Ag2InAlTe4 in I-4, (110) face; r2SCAN+rVV10 (remark: perhaps lowered by a distortion); surface energy 0.59 J m⁻²
ZnBe3Se4 in P-43m, As dopant on a Se site (As_Se); the study of a defect (r2SCAN, against HSE06's band edges, with one trapped carrier's self-interaction removed); energy of formation of the defect with the Fermi energy at the gap centre, in the growth limit that favours it 0.44 eV
Mg2TeO5 in C2/c, (10-1) face; r2SCAN; surface energy 1.16 J m⁻²
Cs4SrSn3Se9 in R3, neutral vacant Se site (Vac_Se), Se-rich; r2SCAN+rVV10; E_form 1.38 eV
potassium zirconate in Pnma, (011) face; r2SCAN; ionization energy 3.75 eV
CuHg2AlS4 in I-4; DD-RSH-CAM with spin-orbit coupling; calculated lowest direct band-to-band transition energy minus band gap in DD-RSH-CAM 0.00 eV
RbAg3Al2 in Cmcm, interstitial N (N_i); r2SCAN; interstitial nitrogen binding energy 0.03 eV; relaxation volume of one N interstitial 9.7 Å3; change in total magnetic moment of the cell on adding one N atom 0.00 Bohr magnetons
Ti4Zn3Al in Pmmm; r2SCAN+rVV10; cell volume per atom 15.4 A^3/atom
TiMoN2 in P63/mmc, (20-21) face; r2SCAN; surface energy 2.22 J m⁻²
Cu4Sn7S16 in R3m; r2SCAN+rVV10; density 4.73 g cm⁻³; decomposition energy (negative if stable) 7 meV atom⁻¹; crystal binding energy relative to isolated atoms 3.82 eV/atom; N(EF) 0.07 per eV per atom [expt.: Cu4Sn7S16 (trigonal, R-3m): density 4.697 g/cm³ (single crystal, calculated from X-ray cell)]
Be16TeSe7S8 in I-42m; r2SCANh; magnetic moment 0.00 Bohr magnetons per atom
Zr4Sn2CN in Pmma, neutral vacant N site (Vac_N); r2SCAN; M_tot(with vacancy) − M_tot(pristine) 0.00 Bohr magnetons
copper germanate in P21/c; r2SCAN; density 5.99 g cm⁻³; decomposition energy (negative if stable) 80 meV atom⁻¹; crystal binding energy relative to isolated atoms 4.58 eV/atom [expt.: CuGeO3 (Pmma): density 5.11 g/cm³]
CsFe2S3 in Cmcm; r2SCAN; density 3.60 g cm⁻³; decomposition energy (negative if stable) -46 meV atom⁻¹; crystal binding energy relative to isolated atoms 4.11 eV/atom
Ta2W2O11 in R-3m; r2SCAN+rVV10; density 6.55 g cm⁻³; decomposition energy (negative if stable) 58 meV atom⁻¹; crystal binding energy relative to isolated atoms 6.97 eV/atom
silver(I,III) oxide in P21/c; r2SCAN; shear modulus μ 20 GPa; Young modulus 55 GPa
GaSiO3 in C2/c; r2SCAN+rVV10; vertical energy gap from the conduction band edge to the next band up 0.99 eV; minimum energy spacing between the highest and second-highest valence bands near the band edge 0.09 eV; effective hole mass mh* along the direction of smallest mass 2.27 mₑ; largest principal effective mass of holes 10.25 mₑ; depth of the highest opposite-spin valence state below the valence band maximum 0.00 eV; energy separation between the highest and second-highest valence bands at the VBM k-point 1.26 eV
α-manganese molybdate in C2/m; r2SCAN+U; surface energy weighted by Wulff facet area fractions 0.30 J m⁻²; proportion of the equilibrium particle surface occupied by the dominant facet type 74 %; Wulff shape flatness 1.03; crystal elongation from the Wulff construction 1.672; degree of sphericity of the equilibrium crystal habit 0.79; formation energy of a 5 nm nanoparticle -2.009 eV/atom
Zr2Sb in I4/mmm, (001) face; RPBE; adsorption energy of atomic hydrogen at the GGA-RPBE level 0.02 eV; adsorption energy of atomic chlorine at the GGA-RPBE level -1.86 eV; RPBE adsorption energy difference E_ads(H) − E_ads(Cl) 1.89 eV
Sr2OSe in P4/nmm; TDDFT on the F centre (PBE0, in an embedded cluster); average TD-DFT excitation energy of the F-center absorption band 2.33 eV; lowest F-center absorption energy (TDDFT) 2.14 eV; F-centre absorption band splitting by time-dependent density functional theory 0.60 eV
Sr4Ir6O19 in I23, (100) face; PBEsol; surface energy 0.98 J m⁻²
La2Pt3GaSi4 in Ibam, (130) surface; r2SCAN; workfunction 3.84 eV
SrIn3 in P63/mmc, (20-21) surface; r2SCAN+rVV10; surface energy 0.70 J m⁻²
Ag8HgCd15Al8S32 in I-4; r2SCANh; E_form -0.88 eV/atom
Ca2Ni3O8 in C2/m; r2SCAN+U; calculated VBM–CBM gap 1.15 eV
GaAlSbAs in R3m, interstitial H (H_i); a hydrogen-like model (on r2SCAN's band mass) (remark: a hydrogen-like estimate); donor level below the CBM (HSE06) 0.01 eV; depth of the deepest CTL from the closest band edge (HSE06 hybrid functional) 0.01 eV
Fe7Ni3 in P4/mmm, (105) face; r2SCAN; workfunction 4.88 eV
lead polonide in Fm-3m; optB86b-vdW; magnetic moment 0.00 Bohr magnetons per atom
HfSn in P213, (100) face; r2SCAN; workfunction 3.86 eV
Li7W5O16 in P-1; r2SCAN+U; E_form -2.19 eV/atom
Sc3AgGa2 in P-3m1, (11-21) surface; r2SCAN; surface energy 1.40 J m⁻²
CsTmCdTe3 in Cmcm; HSE06 (remark: 4f levels left out); calculated minimum direct band gap 2.27 eV; calculated Eg (with SOC) 1.94 eV [expt.: band gap 2.01 eV (orthorhombic)]